Compound & System & Method & Remark & Result \\
\hline
aqueous equilibrium [MnCl3(H2O)2]⁻ + Cl⁻ ⇌ [MnCl4]²⁻ + 2 H2O & - & ωB97M-V/SMD//B3LYP-D4 with 12 explicit outer waters & this method missed its lab check; the method's mean absolute error on like measurements is 1.8 log units & common logarithm of the equilibrium binding constant at 25 °C -4.1; Δ$_r$G⦵(25 °C) 23.4 kJ mol⁻¹ \\
binding of the C$_2$H$_3$O$_2$⁻ anion to [Ni(H$_2$O)$_6$]²⁺ yielding [Ni(C$_2$H$_3$O$_2$)(H$_2$O)$_5$]⁺ + H$_2$O in water & ligand, in any protonation state: acetate & ωB97M-V/SMD//B3LYP-D4 with no outer waters & this method missed its lab check; the method's mean absolute error on like measurements is 8.1 log units & common logarithm of the equilibrium binding constant at 25 °C 8.0; Δ$_r$G⦵(25 °C) -45.8 kJ mol⁻¹ \\
ligand exchange reaction [Pd(H$_2$O)$_4$]²⁺ + NH$_2$OH → [Pd(NH$_2$OH)(H$_2$O)$_3$]²⁺ + H$_2$O in water & ligand, in any protonation state: hydroxylamine & r2SCAN-D4/SMD//B3LYP-D4 with 12 explicit outer waters & the same calculation in ωB97M-V/SMD missed its lab check; the method's mean absolute error on like measurements is 1.9 log units; a structure keeps a stray imaginary mode & common logarithm of the equilibrium binding constant at 25 °C 11.8 \\
reaction [Pt(H$_2$O)$_4$]²⁺ + C$_2$O$_4$²⁻ ⇌ [Pt(C$_2$O$_4$)(H$_2$O)$_2$] + 2 H$_2$O in aqueous solution & ligand, in any protonation state: oxalate & PBE0-D3(BJ)/SMD//B3LYP-D4 with 12 explicit outer waters & the same calculation in ωB97M-V/SMD missed its lab check; the method's mean absolute error on like measurements is 2.2 log units & common logarithm of the equilibrium binding constant at 25 °C 11.2 \\
stepwise complex formation equilibrium [MoF$_4$(H$_2$O)$_2$] + F⁻ ⇌ [MoF$_5$(H$_2$O)]⁻ + H$_2$O in aqueous medium & - & ωB97M-V/SMD//B3LYP-D4 with 12 explicit outer waters & this method missed its lab check; the method's mean absolute error on like measurements is 1.8 log units & common logarithm of the equilibrium binding constant at 25 °C 1.1; Δ$_r$G⦵(25 °C) -6.3 kJ mol⁻¹ \\
ligand exchange reaction [Fe(NH$_3$)$_2$(H$_2$O)$_4$]²⁺ + NH$_3$ → [Fe(NH$_3$)$_3$(H$_2$O)$_3$]²⁺ + H$_2$O in water & - & PBE0-D3(BJ)/SMD//B3LYP-D4 with no outer waters & the same calculation in ωB97M-V/SMD missed its lab check; the method's mean absolute error on like measurements is 8.8 log units & common logarithm of the equilibrium binding constant at 25 °C 4.4 \\
aqueous equilibrium [AgI2]⁻ + I⁻ ⇌ [AgI3]²⁻ & - & PBE0-D3(BJ)/SMD//B3LYP-D4 with no outer waters & the same calculation in ωB97M-V/SMD missed its lab check; the method's mean absolute error on like measurements is 8.8 log units & common logarithm of the equilibrium binding constant at 25 °C 0.9 \\
the aqueous equilibrium [Y(H2O)8]³⁺ + C4H4O6²⁻ ⇌ [Y(C4H4O6)(H2O)5]⁺ + 3 H2O & ligand, in any protonation state: L-tartrate & ωB97M-V/C-PCM//B3LYP-D4 with no outer waters & the same calculation in ωB97M-V/SMD missed its lab check & common logarithm of the equilibrium binding constant at 25 °C 20.6 \\
C$_6$H$_5$O$_3$⁻ binding to [Ga(H$_2$O)$_6$]³⁺ in water to give [Ga(C$_6$H$_5$O$_3$)(H$_2$O)$_4$]²⁺ with release of 2 H$_2$O & ligand, in any protonation state: maltolate & PBE0-D3(BJ)/SMD//B3LYP-D4 with no outer waters & the same calculation in ωB97M-V/SMD missed its lab check; the method's mean absolute error on like measurements is 8.8 log units & common logarithm of the equilibrium binding constant at 25 °C 26.5 \\
the aqueous equilibrium [Cr(NH3)4(H2O)2]³⁺ + NH3 ⇌ [Cr(NH3)5(H2O)]³⁺ + H2O & - & ωB97M-V/SMD//B3LYP-D4 with no outer waters & this method missed its lab check; the method's mean absolute error on like measurements is 8.1 log units & common logarithm of the equilibrium binding constant at 25 °C 5.7; Δ$_r$G⦵(25 °C) -32.7 kJ mol⁻¹ \\
the aqueous equilibrium [Sr(H2O)9]²⁺ + H3SiO4⁻ ⇌ [Sr(H3SiO4)(H2O)6]⁺ + 3 H2O & ligand, in any protonation state: silicate & PBE0-D3(BJ)/SMD//B3LYP-D4 with 12 explicit outer waters & the same calculation in ωB97M-V/SMD missed its lab check; the method's mean absolute error on like measurements is 2.2 log units & common logarithm of the equilibrium binding constant at 25 °C -0.3 \\
C$_5$HF$_6$O$_2$⁻ binding to [In(H$_2$O)$_6$]³⁺ in water to give [In(C$_5$HF$_6$O$_2$)(H$_2$O)$_4$]²⁺ with release of 2 H$_2$O & ligand, in any protonation state: hexafluoroacetylacetonate & r2SCAN-D4/SMD//B3LYP-D4 with no outer waters & the same calculation in ωB97M-V/SMD missed its lab check; the method's mean absolute error on like measurements is 8.8 log units & common logarithm of the equilibrium binding constant at 25 °C 7.5 \\
reaction [Ga(H$_2$O)$_6$]³⁺ + C$_2$H$_3$N ⇌ [Ga(C$_2$H$_3$N)(H$_2$O)$_5$]³⁺ + H$_2$O in aqueous solution & ligand, in any protonation state: acetonitrile & PBE0-D3(BJ)/SMD//B3LYP-D4 with 12 explicit outer waters & the same calculation in ωB97M-V/SMD missed its lab check; the method's mean absolute error on like measurements is 2.2 log units; a structure keeps a stray imaginary mode & common logarithm of the equilibrium binding constant at 25 °C -0.7 \\
stepwise complex formation equilibrium [WF$_5$(H$_2$O)] + F⁻ ⇌ [WF$_6$]⁻ + H$_2$O in aqueous medium & - & PBE0-D3(BJ)/SMD//B3LYP-D4 with 12 explicit outer waters & the same calculation in ωB97M-V/SMD missed its lab check; the method's mean absolute error on like measurements is 2.2 log units; a species often fell apart among outer waters & common logarithm of the equilibrium binding constant at 25 °C 1.0 \\
reaction [In(H$_2$O)$_6$]³⁺ + C$_3$H$_2$O$_4$²⁻ ⇌ [In(C$_3$H$_2$O$_4$)(H$_2$O)$_4$]⁺ + 2 H$_2$O in aqueous solution & ligand, in any protonation state: malonate & DLPNO-CCSD(T)/CBS//B3LYP-D4 plus ωB97M-V/SMD solvation with no outer waters & the same calculation in ωB97M-V/SMD missed its lab check; the method's mean absolute error on like measurements is 9.5 log units & common logarithm of the equilibrium binding constant at 25 °C 23.4 \\
reaction [Sc(H$_2$O)$_7$]³⁺ + C$_2$H$_6$O$_7$P$_2$²⁻ ⇌ [Sc(C$_2$H$_6$O$_7$P$_2$)(H$_2$O)$_5$]⁺ + 2 H$_2$O in aqueous solution & ligand, in any protonation state: 1-hydroxyethane-1,1-diphosphonate & ωB97M-V/C-PCM//B3LYP-D4 with no outer waters & the same calculation in ωB97M-V/SMD missed its lab check & common logarithm of the equilibrium binding constant at 25 °C 35.2 \\
the aqueous equilibrium [Ru(H2O)6]³⁺ + C6H12NO4⁻ ⇌ [Ru(C6H12NO4)(H2O)2]²⁺ + 4 H2O & ligand, in any protonation state: bicinate & ωB97M-V/SMD//B3LYP-D4 with 12 explicit outer waters & this method missed its lab check; the method's mean absolute error on like measurements is 1.8 log units & common logarithm of the equilibrium binding constant at 25 °C 17.1; Δ$_r$G⦵(25 °C) -97.8 kJ mol⁻¹ \\
the aqueous equilibrium [In(H2O)6]³⁺ + C4H13N3 ⇌ [In(C4H13N3)(H2O)3]³⁺ + 3 H2O & ligand, in any protonation state: diethylenetriamine & r2SCAN-D4/SMD//B3LYP-D4 with 12 explicit outer waters & the same calculation in ωB97M-V/SMD missed its lab check; the method's mean absolute error on like measurements is 1.9 log units & common logarithm of the equilibrium binding constant at 25 °C 13.1 \\
anation of [Fe(H$_2$O)$_6$]³⁺ by C$_5$H$_8$NO$_2$⁻ in aqueous medium to yield [Fe(C$_5$H$_9$NO$_2$)(OH)(H$_2$O)$_4$]²⁺ and H$_2$O & ligand, in any protonation state: L-prolinate & PBE0-D3(BJ)/SMD//B3LYP-D4 with 12 explicit outer waters & the same calculation in ωB97M-V/SMD missed its lab check; the method's mean absolute error on like measurements is 2.2 log units & common logarithm of the equilibrium binding constant at 25 °C 8.7 \\
anation of [In(H$_2$O)$_6$]³⁺ by C$_3$H$_6$NO$_2$⁻ in aqueous medium to yield [In(C$_3$H$_7$NO$_2$)(OH)(H$_2$O)$_4$]²⁺ and H$_2$O & ligand, in any protonation state: β-alaninate & ωB97M-V/C-PCM//B3LYP-D4 with no outer waters & the same calculation in ωB97M-V/SMD missed its lab check & common logarithm of the equilibrium binding constant at 25 °C 31.9 \\
reaction [Cr(H$_2$O)$_6$]³⁺ + C$_4$H$_4$O$_6$²⁻ ⇌ [Cr(C$_4$H$_4$O$_6$)(H$_2$O)$_4$]⁺ + 2 H$_2$O in aqueous solution & ligand, in any protonation state: L-tartrate & ωB97M-V/SMD//B3LYP-D4 with 12 explicit outer waters & this method missed its lab check; the method's mean absolute error on like measurements is 1.8 log units & common logarithm of the equilibrium binding constant at 25 °C 8.6; Δ$_r$G⦵(25 °C) -48.9 kJ mol⁻¹ \\
aqueous equilibrium [Ba(H2O)9]²⁺ + C2H4O7P2⁴⁻ ⇌ [Ba(C2H4O7P2)(H2O)4]²⁻ + 5 H2O & ligand, in any protonation state: 1-hydroxyethane-1,1-diphosphonate & ωB97M-V/SMD//B3LYP-D4 with 12 explicit outer waters & this method missed its lab check; the method's mean absolute error on like measurements is 1.8 log units & common logarithm of the equilibrium binding constant at 25 °C 2.2; Δ$_r$G⦵(25 °C) -12.7 kJ mol⁻¹ \\
reaction [Cd(H$_2$O)$_7$]²⁺ + C$_2$O$_4$²⁻ ⇌ [Cd(C$_2$O$_4$)(H$_2$O)$_4$] + 3 H$_2$O in aqueous solution & ligand, in any protonation state: oxalate & ωB97M-V/SMD//B3LYP-D4 with 12 explicit outer waters & this method missed its lab check; the method's mean absolute error on like measurements is 1.8 log units & common logarithm of the equilibrium binding constant at 25 °C 5.4; Δ$_r$G⦵(25 °C) -30.6 kJ mol⁻¹ \\
the aqueous equilibrium [Sn(H2O)6]⁴⁺ + F⁻ ⇌ [SnF(H2O)5]³⁺ + H2O & - & LC-ωPBE-D3(BJ)/SMD//B3LYP-D4 with no outer waters & the same calculation in ωB97M-V/SMD missed its lab check; the method's mean absolute error on like measurements is 8.8 log units & common logarithm of the equilibrium binding constant at 25 °C 31.4 \\
formation of [Cd(C$_3$H$_3$N$_2$)(H$_2$O)$_5$]⁺ from [Cd(H$_2$O)$_7$]²⁺ and C$_3$H$_3$N$_2$⁻ with release of 2 H$_2$O in aqueous solution & ligand, in any protonation state: pyrazole & ωB97M-V/SMD//B3LYP-D4 with 12 explicit outer waters & this method missed its lab check; the method's mean absolute error on like measurements is 1.8 log units & common logarithm of the equilibrium binding constant at 25 °C 6.7; Δ$_r$G⦵(25 °C) -38.4 kJ mol⁻¹ \\
formation of dissolved [Zn(C$_4$H$_2$O$_4$)(H$_2$O)$_5$] from [Zn(H$_2$O)$_6$]²⁺ and C$_4$H$_2$O$_4$²⁻ in water with release of H$_2$O & ligand, in any protonation state: maleate & ωB97M-V/SMD//B3LYP-D4 with 12 explicit outer waters & this method missed its lab check; the method's mean absolute error on like measurements is 1.8 log units & common logarithm of the equilibrium binding constant at 25 °C 5.9; Δ$_r$G⦵(25 °C) -33.9 kJ mol⁻¹ \\
solution-phase binding step F⁻ + [TiF$_5$(H$_2$O)]⁻ ⇄ [TiF$_6$]²⁻ + H$_2$O (solvent: water) & - & r2SCAN-D4/SMD//B3LYP-D4 with 12 explicit outer waters & the same calculation in ωB97M-V/SMD missed its lab check; the method's mean absolute error on like measurements is 1.9 log units & common logarithm of the equilibrium binding constant at 25 °C 0.9 \\
reaction [Ru(NH$_3$)(H$_2$O)$_5$]³⁺ + NH$_3$ ⇌ [Ru(NH$_3$)$_2$(H$_2$O)$_4$]³⁺ + H$_2$O in aqueous solution & - & PBE0-D3(BJ)/SMD//B3LYP-D4 with 12 explicit outer waters & the same calculation in ωB97M-V/SMD missed its lab check; the method's mean absolute error on like measurements is 2.2 log units & common logarithm of the equilibrium binding constant at 25 °C 8.3 \\
C$_3$H$_6$NO$_3$⁻ binding to [Al(H$_2$O)$_6$]³⁺ in water to give [Al(C$_3$H$_6$NO$_3$)(H$_2$O)$_4$]²⁺ with release of 2 H$_2$O & ligand, in any protonation state: L-serinate & PBE0-D3(BJ)/SMD//B3LYP-D4 with no outer waters & the same calculation in ωB97M-V/SMD missed its lab check; the method's mean absolute error on like measurements is 8.8 log units & common logarithm of the equilibrium binding constant at 25 °C 20.6 \\
aqueous equilibrium [In(C2O4)2(H2O)2]⁻ + C2O4²⁻ ⇌ [In(C2O4)3]³⁻ + 2 H2O & ligand, in any protonation state: oxalate & r2SCAN-D4/SMD//B3LYP-D4 with no outer waters & the same calculation in ωB97M-V/SMD missed its lab check; the method's mean absolute error on like measurements is 8.8 log units & common logarithm of the equilibrium binding constant at 25 °C 13.0 \\
aqueous equilibrium [Ce(H2O)9]⁴⁺ + F⁻ ⇌ [CeF(H2O)7]³⁺ + 2 H2O & - & ωB97M-V/SMD//B3LYP-D4 with no outer waters & this method missed its lab check; the method's mean absolute error on like measurements is 8.1 log units & common logarithm of the equilibrium binding constant at 25 °C 28.3; Δ$_r$G⦵(25 °C) -161.7 kJ mol⁻¹ \\
binding of the NO$_3$⁻ anion to [Cu(H$_2$O)$_6$]²⁺ yielding [Cu(NO$_3$)(H$_2$O)$_5$]⁺ + H$_2$O in water & ligand, in any protonation state: nitrate & ωB97M-V/SMD//B3LYP-D4 with no outer waters & this method missed its lab check; the method's mean absolute error on like measurements is 8.1 log units & common logarithm of the equilibrium binding constant at 25 °C 2.1; Δ$_r$G⦵(25 °C) -12.2 kJ mol⁻¹ \\